{"formula": "reaction of the silicon oxynitride model cluster Si(OH)3-OSi(NH2)3 with aqueous F⁻ to break the Si–O bond", "case": "1 M etchant, 3 more waters treated explicitly, associative channel", "xc": "LC-ωPBE-D3(BJ)/SMD//B3LYP-D4", "remark": "this method missed its lab check", "free energy of the pre-reaction complex with respect to the isolated reactants at 25 °C [kJ mol⁻¹]": 17.7, "Gibbs free energy of the first transition state (Si-F bond formation) relative to the separated reactants at 25 °C [kJ mol⁻¹]": 53.1, "ΔG_IM relative to the sum of the isolated reactants (adduct intermediate, T = 25 °C) [kJ mol⁻¹]": 40.6, "Gibbs free energy of TS2 (Si–O bond cleavage) relative to the separated reactants at 25 °C [kJ mol⁻¹]": 67.3, "product-complex free energy at 25 °C, referenced to the free reactants [kJ mol⁻¹]": 39.4}
{"formula": "clean (111) surface of Cu2O", "case": "surface Cu atom (bonded to 2 H and O, and to C of the adsorbate; 0.6 Å below the adsorbate-free surface's top heavy atom) beside reacted AlMe2(OiPr) (split into C4H10AlO (on Cu and O) and CH3 (on O)), adsorbed at a surface density of 0.81 × 10¹⁴ per cm²", "xc": "r2SCAN ΔSCF on r2SCAN+rVV10 geometries", "remark": "its lab check passed, but had no case like this; another termination may be more stable; the surface is metastable, as it has a lower form; includes a rearrangement of the slab; other products may be lower; less sure for a transition metal in a compound", "Cu 2p3/2 CLS relative to the substrate component [eV]": 0.63, "initial-state contribution to the Cu 2p3/2 core-level shift relative to the substrate peak [eV]": 0.07, "Cu 2p3/2 final-state shift vs. the substrate line [eV]": 0.56}